selenium–platinum neutral-atom pair in isolation, lowest-energy electronic solution found, vs. two non-interacting atoms by scalar-relativistic Hartree-Fock (remark: not checked against measurements) → interaction energy at a separation of 0.35 Å 9080.8 eV, interaction energy at a separation of 0.4 Å 6239.0 eV, interaction energy at a separation of 0.45 Å 4405.7 eV, interaction energy at a separation of 0.5 Å 3144.0 eV, interaction energy at a separation of 0.6 Å 1646.9 eV, interaction energy at a separation of 0.7 Å 929.6 eV
silicon–hafnium neutral-atom pair in isolation, lowest-energy electronic solution found, vs. two non-interacting atoms by scalar-relativistic LDA (remark: not checked against measurements; lacks spin-orbit coupling, which matters here) → interaction energy at a separation of 0.9 Å 179.8 eV, interaction energy at a separation of 1 Å 114.3 eV, interaction energy at a separation of 1.1 Å 72.43 eV, interaction energy at a separation of 1.2 Å 45.59 eV, interaction energy at a separation of 1.3 Å 28.47 eV, interaction energy at a separation of 1.4 Å 17.40 eV
yttrium–cesium neutral-atom pair in isolation, lowest-energy electronic solution found, vs. two non-interacting atoms by scalar-relativistic LDA (remark: not checked against measurements) → interaction energy at a separation of 0.8 Å 624.6 eV, interaction energy at a separation of 0.9 Å 403.5 eV, interaction energy at a separation of 1 Å 272.2 eV, interaction energy at a separation of 1.1 Å 187.7 eV, interaction energy at a separation of 1.2 Å 130.4 eV, interaction energy at a separation of 1.3 Å 92.22 eV
silver–osmium neutral-atom pair in isolation, lowest-energy electronic solution found, vs. two non-interacting atoms by scalar-relativistic LDA (remark: not checked against measurements; lacks spin-orbit coupling, which matters here) → interaction energy at a separation of 1.8 Å 4.892 eV, interaction energy at a separation of 2 Å 0.288 eV, interaction energy at a separation of 2.2 Å -1.576 eV, interaction energy at a separation of 2.4 Å -2.148 eV